First-principles data

tetragonal Li5Mg2AlP4 (space group I-42m) / r2SCAN / volume: 17.1 Å³ per atom
zinc blende Sn0.5Ge0.5 / r2SCAN / volume: 28.8 Å³ per atom
tetragonal Nb3Re4Al2 (space group I4/mmm) / r2SCAN / volume: 15.6 Å³ per atom
rhombohedral CaGa2P2 (space group R-3m) / HSE06+D3 / volume: 20.2 Å³ per atom
BeGaAsTe (space group Pmn21) / r2SCAN+rVV10 / volume: 23.1 Å³ per atom
cubic ZnCo2Te4 (space group Fd-3m) / r2SCAN / volume: 23.1 Å³ per atom
trigonal YCuZnAs2 (space group P3m1) / HSEsol / volume: 19.1 Å³ per atom
orthorhombic CaCo2B6 (space group Immm) / r2SCAN / volume: 8.8 Å³ per atom